Simulation summary

NiInF6 in R-3 (+3% [0001] uniaxial strain) was studied in PET-OMat-S (machine-learned potential), where its frequency of the lowest Γ-point optical mode (negative values denote imaginary frequencies) equals 123.5 cm⁻¹.
Within HISS, Rb2TeBr4I2 in I4/m is found to have a frequency of the lowest Γ-point optical mode (negative values denote imaginary frequencies) of 22.22 cm⁻¹.
Within MACE-MPA-0 (machine-learned potential), Cu2SrO3 in Pmmn (-1.5% [001] uniaxial strain) is found to have a frequency of the lowest Γ-point optical mode (negative values denote imaginary frequencies) of 24.65 cm⁻¹.
Within DFT-r2SCAN, Ga2Ag2STe3 in C2 (under an applied pressure of 4.5 GPa) is found to have a frequency of the lowest Γ-point optical mode (negative values denote imaginary frequencies) of 30.81 cm⁻¹.
Within EAM (force field), CuAu3 in I4/mmm (+2.4% biaxial strain in (100), no Poisson relaxation) is found to have a frequency of the lowest Γ-point optical mode (negative values denote imaginary frequencies) of 72.41 cm⁻¹.
WNb3Ta4 in P4/mmm was studied in DFT-PBEsol, where its frequency of the lowest Γ-point optical mode (negative values denote imaginary frequencies) equals 40.68 cm⁻¹, its phonon-induced electrical resistivity parallel to the basal plane at room temperature equals 13.51 μΩ·cm, its phonon-induced electrical resistivity in the c direction at room temperature equals 19.29 μΩ·cm, its λe-ph equals 0.859 and its electron MFP at room temperature equals 3.793 nm.
Within DFT-PBEsol, ordered Sn0.25Si0.75 in P-4m2 (under an applied pressure of 1 GPa) is found to have a frequency of the lowest Γ-point optical mode (negative values denote imaginary frequencies) of 85.51 cm⁻¹, a mean phonon thermal conductivity κph at a temperature of 300 K of 48.97 W/(m·K), a κ_lat ⊥ c at room temperature of 54.08 W/(m·K), a phonon thermal conductivity along the c-axis at room temperature of 38.76 W/(m·K) and a κl,avg (300 K, no isotope scattering) of 54.75 W/(m·K).
Within DFT-PBEsol, RuMgAs in P4/nmm is found to have a frequency of the lowest Γ-point optical mode (negative values denote imaginary frequencies) of 123.4 cm⁻¹, a phonon-induced electrical resistivity parallel to the basal plane at room temperature of 56.64 μΩ·cm, a phonon-induced electrical resistivity in the c direction at room temperature of 183.6 μΩ·cm, a λe-ph of 1.070 and an electron MFP at room temperature of 2.287 nm.
Within DFT-r2SCAN, Cu3Cr in Fm-3m (remark: not the ground state) is found to have a frequency of the lowest Γ-point optical mode (negative values denote imaginary frequencies) of 162.0 cm⁻¹.
Si5C in P3m1 (at 4 GPa) was studied in MEAM (force field), where its frequency of the lowest Γ-point optical mode (negative values denote imaginary frequencies) equals 147.7 cm⁻¹.
Within DFT-r2SCAN, HfPd6Cd in P4/mmm (on the lattice of HfPd6In) is found to have a frequency of the lowest Γ-point optical mode (negative values denote imaginary frequencies) of 89.38 cm⁻¹.
Within DFT-r2SCAN, Ir2ZrCa in P4/mmm ((001) biaxial strain, ε = -1.5%) is found to have a frequency of the lowest Γ-point optical mode (negative values denote imaginary frequencies) of 88.19 cm⁻¹.